formula	case	functional	remark	result
gas-phase oxidative addition of CH3OH to MoBr4 to form MoH(CH3O)Br4	-	PW6B95-D3(BJ)//ωB97X-D3(BJ)	the same calculation in ωB97M-V missed its lab check on transition metals' reaction enthalpies	enthalpy change from reactants to products at 298 K 102.7 kJ/mol
the gas-phase ligand exchange TaH2Cl3 + BH3 → TaH3Cl2 + BH2Cl	-	CCSD(T)//ωB97X-D3(BJ)	not checked against measurements	enthalpy change from reactants to products at 298 K 49.0 kJ/mol
gas-phase protolysis MoH2Cp2 + HN(CH3)2 → MoH(N(CH3)2)Cp2 + H2	-	PW6B95-D3(BJ)//ωB97X-D3(BJ)	the same calculation in ωB97M-V missed its lab check on transition metals' reaction enthalpies	enthalpy change from reactants to products at 298 K 48.1 kJ/mol
gas-phase conversion of SnCl2 to SnClI via protonolysis by HI with release of HCl	-	ωB97M-V//ωB97X-D3(BJ)	-	enthalpy change from reactants to products at 298 K -10.1 kJ/mol; ΔG_r at 1 bar and 100 °C -11.5 kJ/mol; ΔG_r at 1 bar and 200 °C -11.8 kJ/mol; ΔG_r at 1 bar and 300 °C -12.0 kJ/mol; ΔG_r at 1 bar and 400 °C -12.2 kJ/mol
the gas-phase oxidative addition Rh(Me-amd)(CO) + HI → RhH(Me-amd)I(CO)	Me-amd: N,N'-dimethylacetamidinate	r²SCAN-D4//ωB97X-D3(BJ)	the same calculation in ωB97M-V missed its lab check on transition metals' reaction enthalpies	enthalpy change from reactants to products at 298 K -198.1 kJ/mol
gas-phase conversion of AlH(CH3O)(CH3) to AlH(CH3O)2 via protonolysis by CH3OH with release of CH4	-	PW6B95-D3(BJ)//ωB97X-D3(BJ)	-	enthalpy change from reactants to products at 298 K -138.0 kJ/mol
gas-phase conversion of Ni(CH2CHCH2)2 to Ni(CH2CHCH2)Br via protonolysis by HBr with release of CH3CHCH2	-	CCSD(T)//ωB97X-D3(BJ)	the same calculation in ωB97M-V missed its lab check on transition metals' reaction enthalpies; a large T1 diagnostic	enthalpy change from reactants to products at 298 K -37.7 kJ/mol
gas-phase abstraction Ti(N(CH3)2)2Cl2 + SiCl3 → Ti(N(CH3)2)2Cl + SiCl4	-	ωB97M-V//ωB97X-D3(BJ)	this method missed its lab check on transition metals' reaction enthalpies	enthalpy change from reactants to products at 298 K -43.2 kJ/mol; ΔG_r at 1 bar and 100 °C -38.2 kJ/mol; ΔG_r at 1 bar and 200 °C -36.7 kJ/mol; ΔG_r at 1 bar and 300 °C -35.2 kJ/mol; ΔG_r at 1 bar and 400 °C -33.6 kJ/mol
the gas-phase silylation Rh(acac)(cod) + SiHCl3 → Rh(SiCl3)(cod) + Hacac	Hacac: acetylacetone (enol), acac: acetylacetonate, cod: 1,5-cyclooctadiene	r²SCAN-D4//ωB97X-D3(BJ)	not checked against measurements; an atom bridges the metal and another atom in the product	enthalpy change from reactants to products at 298 K 85.9 kJ/mol
gas-phase abstraction by OH from the cobalt complex Co(tmeda)Cl2, yielding Co(CH3N(CH2)CH2CH2N(CH3)CH3)Cl2 and H2O	tmeda: tetramethylethylenediamine	PW6B95-D3(BJ)//ωB97X-D3(BJ)	the same calculation in ωB97M-V missed its lab check on transition metals' reaction enthalpies; spin-contaminated	enthalpy change from reactants to products at 298 K -137.5 kJ/mol
metathesis reaction InCl3 + Ga(CH3)3 → In(CH3)Cl2 + Ga(CH3)2Cl in the gas phase	-	ωB97M-V//ωB97X-D3(BJ)	not checked against measurements	enthalpy change from reactants to products at 298 K -49.9 kJ/mol; ΔG_r at 1 bar and 100 °C -56.0 kJ/mol; ΔG_r at 1 bar and 200 °C -57.6 kJ/mol; ΔG_r at 1 bar and 300 °C -59.3 kJ/mol; ΔG_r at 1 bar and 400 °C -61.0 kJ/mol
gas-phase oxidative addition of Si2H6 to RhH(PF3)3 to form RhH(SiH3)2(PF3)3	-	PW6B95-D3(BJ)//ωB97X-D3(BJ)	the same calculation in ωB97M-V missed its lab check on transition metals' reaction enthalpies	enthalpy change from reactants to products at 298 K -123.2 kJ/mol
insertion SnCl2(g) + SiHCl(g) → Sn(SiHCl2)Cl(g)	-	CCSD(T)//ωB97X-D3(BJ)	-	enthalpy change from reactants to products at 298 K -149.1 kJ/mol
oxidative addition step Ir(acac)(CO) (g) + HBr (g) → IrH(acac)Br(CO) (g)	acac: acetylacetonate	ωB97M-V//ωB97X-D3(BJ)	this method missed its lab check on transition metals' reaction enthalpies	enthalpy change from reactants to products at 298 K -222.6 kJ/mol; ΔG_r at 1 bar and 100 °C -168.1 kJ/mol; ΔG_r at 1 bar and 200 °C -153.0 kJ/mol; ΔG_r at 1 bar and 300 °C -138.1 kJ/mol; ΔG_r at 1 bar and 400 °C -123.1 kJ/mol
metathesis reaction Hf(CH3O)(CH3)3 + Al(CH3)3 → Hf(CH3)4 + Al(CH3O)(CH3)2 in the gas phase	-	r²SCAN-D4//ωB97X-D3(BJ)	not checked against measurements	enthalpy change from reactants to products at 298 K 49.6 kJ/mol
the gas-phase silylation Rh(Me-amd)(CO)2 + SiH4 → Rh(SiH3)(CO)2 + HMe-amd	HMe-amd: N,N'-dimethylacetamidine, Me-amd: N,N'-dimethylacetamidinate	r²SCAN-D4//ωB97X-D3(BJ)	not checked against measurements	enthalpy change from reactants to products at 298 K 88.5 kJ/mol